Calculated properties

Within harmonic transition-state theory on optB88-vdW//rev-vdW-DF2, the reaction AlHBr2* → AlBr2* + H* on W(110) (remark: the same calculation in rev-vdW-DF2 missed its lab check on barriers) is found to have a log10 of the forward rate constant in s⁻¹ at 200 °C of 11.3, a log10 of the forward rate constant in s⁻¹ at 300 °C of 11.7, a log10 of the forward rate constant in s⁻¹ at 400 °C of 12.0 and a log10 γ at 300 °C, γ = reaction probability per gas-surface collision of 0.0.
the reaction Rh(CH2CHCHCH2)(Cp)* → Rh(cyclo[CCHCHCHCH])(CH2CHCHCH2)* + H* on Rh(111) was studied in harmonic transition-state theory on optB88-vdW//rev-vdW-DF2 (remark: the same calculation in rev-vdW-DF2 missed its lab check on barriers), where its log10 of the forward rate constant in s⁻¹ at 200 °C equals 7.6, its log10 of the forward rate constant in s⁻¹ at 300 °C equals 8.4, its log10 of the forward rate constant in s⁻¹ at 400 °C equals 9.1, its log10(k_rev/s⁻¹) at 300 °C, per site at unit coverages equals 1.4 and its log10 γ at 300 °C, γ = reaction probability per gas-surface collision equals 0.0.